DFT results

When Ti incorporated on the Hf sublattice (Ti_{Hf}) in monoclinic HfO2 (space group P21/c) (charge +1, spin 1/2, about C1 symmetry, nucleus: Hf with 7 O at 2.03 to 2.23 Å, 2.23 Å from the atom with the most spin) is calculated with r2SCAN on HSE06 geometries (remark: hardly checked against measurements for such a metal; the isotropic part lacks core polarization), the isotropic ¹⁷⁷Hf hyperfine coupling a is -13.8 MHz and the axial ¹⁷⁷Hf hyperfine coupling b (A∥ = a + 2b) is -0.52 MHz.